Computed values

With PBEsol on r²SCAN+rVV10 geometries, we obtain for rocksalt MgO with 8 Mg replaced by Be in a supercell of 16 formula units (most favorable arrangement found, cell and ions relaxed, space group P1, referred to pseudo-cubic axes a ≤ b ≤ c) (remark: not checked against measurements; the rock-salt cell is probably only metastable; the rock-salt cell is far from its ideal form) an average Born effective charge of Be along the a axis of 1.70 e, a mean Born effective charge Z*_bb of Be of 1.74 e, an average c-axis Born charge of beryllium of 1.77 e, an average Born effective charge of Mg along the a axis of 1.97 e, a mean Born effective charge Z*_bb of Mg of 2.00 e and an average c-axis Born charge of magnesium of 1.98 e.